Calculated properties

Crystal  Symmetry  System  Functional  Substitutional energy [eV]
rock-salt NY  Fm-3m  Au dopant on an Y site, 1 in 16  SevenNet-l3i5 (machine-learned potential)  6.55